Calculated properties

rev-vdW-DF2 with spin-orbit coupling gives a WSe2 multilayer of 6 layers in the AbA BcB CaC BcB AbA BcB stacking order (stacking listed bottom to top, anions in uppercase) (remark: not checked against measurements) a VB edge position at Γ relative to E_vac on the upper side of -5.009 eV, a layer 1 character of the valence-band maximum (bottom layer = 1) of 3 %, a layer 2 character of the valence-band maximum (bottom layer = 1) of 22 %, a layer 3 character of the valence-band maximum (bottom layer = 1) of 42 %, a layer 4 character of the valence-band maximum (bottom layer = 1) of 26 % and a layer 5 character of the valence-band maximum (bottom layer = 1) of 7 %.

rev-vdW-DF2 with spin-orbit coupling predicts that AbC BaC-stacked HfSSe on SnS2, with HfSSe ordered Se-Hf-S from the bottom (stacking sequence read from the bottom up, capital letters denote anions, lattice-matched by strain) (remark: not checked against measurements) has a VB edge position at Γ relative to E_vac on the upper side of -5.793 eV, a layer 1 character of the valence-band maximum (bottom layer = 1) of 0.00 %, a layer 2 character of the valence-band maximum (bottom layer = 1) of 100 %, a conduction band minimum at M relative to the top vacuum level of -5.478 eV, a contribution of layer 1 from the bottom to the conduction band minimum of 97 % and a contribution of layer 2 from the bottom to the conduction band minimum of 3 %.

rev-vdW-DF2 predicts that AbC BaC-stacked HfSSe on HfS2, with HfSSe ordered S-Hf-Se from the bottom (stacking sequence read from the bottom up, capital letters denote anions, lattice-matched by strain) (remark: not checked against measurements) has a valence band edge referenced to the upper vacuum level of -5.838 eV and a vacuum-aligned CBM (top-side vacuum reference) of -5.343 eV.

HSE06 on r²SCAN+rVV10 geometries predicts that a bilayer of BiTeCl (Te-Bi-Cl from the bottom) in AbC AcB stacking (stacking listed bottom to top, anions in uppercase) (remark: not checked against measurements) has a VBM energy at 0.28 of the way from Γ to K, with the vacuum level above the slab set to zero of -7.378 eV, a layer 1 character of the valence-band maximum (bottom layer = 1) of 3 %, a layer 2 character of the valence-band maximum (bottom layer = 1) of 97 %, a zone-center conduction-band minimum (CBM) measured from the upper-surface vacuum level of -5.922 eV, a contribution of layer 1 from the bottom to the conduction band minimum of 96 % and a contribution of layer 2 from the bottom to the conduction band minimum of 4 %.

HSE06 on r²SCAN+rVV10 geometries predicts that a bilayer of BiTeBr (Te-Bi-Br from the bottom) on BiTeBr (Br-Bi-Te from the bottom) in AcB CaB stacking (stacking listed bottom to top, anions in uppercase) (remark: not checked against measurements) has a VB edge position at Γ relative to E_vac on the upper side of -6.587 eV, a layer 1 character of the valence-band maximum (bottom layer = 1) of 50 %, a layer 2 character of the valence-band maximum (bottom layer = 1) of 50 %, a zone-center conduction-band minimum (CBM) measured from the upper-surface vacuum level of -4.825 eV, a contribution of layer 1 from the bottom to the conduction band minimum of 54 % and a contribution of layer 2 from the bottom to the conduction band minimum of 46 %.

LDA predicts that SnS-structured monolayer SnGeSSe with Ge and Se uppermost and Sn and S lowermost (geometry optimization started from a polar phase) (remark: not checked against measurements) has a valence band edge referenced to the upper vacuum level of -4.729 eV and a vacuum-aligned CBM (top-side vacuum reference) of -3.790 eV.

HSE06 on r²SCAN+rVV10 geometries predicts that a bilayer of MoSiGeN4 (N-Si-N-Mo-N-Ge-N from the bottom) on WSi2N4 in AbBcBbA BcCaCcB stacking (stacking sequence read from the bottom up, capital letters denote anions, lattice-matched by strain) (remark: not checked against measurements) has a VB edge position at Γ relative to E_vac on the upper side of -5.906 eV, a layer 1 character of the valence-band maximum (bottom layer = 1) of 99 %, a layer 2 character of the valence-band maximum (bottom layer = 1) of 1 %, a vacuum-aligned CBM at K (top-side vacuum reference) of -4.218 eV, a contribution of layer 1 from the bottom to the conduction band minimum of 0.00 % and a contribution of layer 2 from the bottom to the conduction band minimum of 100 %.

r²SCAN+rVV10 gives a ZrS2-supported PtSSe layer (Se-Pt-S bottom to top) in AbC AbC registry (stacking sequence read from the bottom up, capital letters denote anions, lattice-matched by strain) (remark: not checked against measurements) a VBM energy at 0.41 of the way from Γ to K, with the vacuum level above the slab set to zero of -6.658 eV, a layer 1 character of the valence-band maximum (bottom layer = 1) of 3 %, a layer 2 character of the valence-band maximum (bottom layer = 1) of 97 %, a conduction band minimum at M relative to the top vacuum level of -6.036 eV, a contribution of layer 1 from the bottom to the conduction band minimum of 99 % and a contribution of layer 2 from the bottom to the conduction band minimum of 1 %.